DFT results

BeHg4Se3S2 (Imm2) | DFT (r2SCAN) | atomic volume 25.4 Å^3/atom
Pt2CoNi3Cu2Ru8 (I4mm) | DFT (r2SCAN) (remark: doubtful) | atomic volume 12.9 Å^3/atom
InGa3AlP4Sb (Pm) | MACE-MPA-0+D3(BJ) (machine-learned potential) | atomic volume 22.8 Å^3/atom
Sc4AsS3 (I4/mmm) | DFT (PBEsol) | atomic volume 17.8 Å^3/atom
GaAlO3 (gallium aluminum oxide) (P21/m) | DFT (r2SCAN) | atomic volume 10.6 Å^3/atom
CdHgGeSiP4 (I-4) | DFT (PBEsol) | atomic volume 21.5 Å^3/atom
Sn4S3Se3Te2 (Pm) | rev-vdW-DF2 | atomic volume 26.4 Å^3/atom
CdHg4S4Se (Imm2) | MACE-MPA-0 (machine-learned potential) | atomic volume 27.7 Å^3/atom
Sr2SI2 (C2/m) | HSE06+D3 | atomic volume 37.7 Å^3/atom
Hf3TaSiC (Aem2) | hybrid DFT (HSE06) | atomic volume 16.0 Å^3/atom
Y-Sc-Pd compound YScPd2 (Fm-3m) | SevenNet-l3i5 (machine-learned potential) | atomic volume 20.1 Å^3/atom
La2Fe2Al2C (C2/m) | MACE-MPA-0 (machine-learned potential) (remark: doubtful: it relaxed to a cell whose proportions differ from the given one's by over 8%) | atomic volume 18.5 Å^3/atom